DFT results

PBEsol ΔSCF on r2SCAN+rVV10 geometries run on α-cristobalite SiO2(101) with 4.9 Q³ silanols/nm², Al atom (bonded to 3 H and N, and to O of the surface) of intact adsorbed AlH3(NEtMe2), coverage 0.61 per nm² (remark: not checked against measurements) finished: core-level Al 2p3/2 binding-energy shift (relative to Al bonded to 3 H and N in gaseous AlH3(NEtMe2)) = 0.07 eV
HSE06 ΔSCF on r2SCAN+rVV10 geometries run on AlN(10-10) fully covered with Al-NH2 and N-H groups (one NH2 per top Al, one H per top N), Al atom (in C2H7AlN; bonded to N and C, and to 2 N of the surface) of the adsorbed product of the step N-AlEt2* + NH3 → N-AlEt(NH2)* + C2H6 (earlier: AlEt3 monomer binds at N-H and loses Et as C2H6), coverage 1.08 per nm² (remark: its lab check passed, but had no case like this; the product may have lower forms) finished: core-level Al 2p3/2 binding-energy shift (relative to the substrate's own line) = -0.19 eV
RPBE ΔSCF on r2SCAN+rVV10 geometries run on bare NiAl(110), surface Al atom (bonded to 6 Ni and 4 Al, and to Se of the adsorbate; level with the adsorbate-free surface's top heavy atom; one of 2 alike) beside reacted H2Se (split into Se (on Al and Ni) and 2 × H (on Ni)), coverage 1.08 per nm² (remark: its lab check passed, but had no case like this; other products may be lower) finished: core-level Al 2p3/2 binding-energy shift (relative to the substrate's own line) = 0.33 eV
PBEsol ΔSCF on r2SCAN+rVV10 geometries run on amorphous Al2O3 bearing 7.2 OH groups per square nanometer, surface Al atom (bonded to 5 O, and to O of the adsorbate; 2.0 Å below the adsorbate-free surface's top heavy atom) beside intact adsorbed hexafluoroacetylacetone (enol), coverage 0.90 per nm² (remark: its lab check passed, but had no case like this; one small patch, and a learned potential made the glass; the surface is metastable, as it has a lower form) finished: core-level Al 2p3/2 binding-energy shift (relative to the substrate's own line) = 0.71 eV